DFT results

an optimally tuned hybrid with spin-orbit coupling gives Na6MgCd8Al8P16 in P1 a calculated energy band gap of 2.35 eV.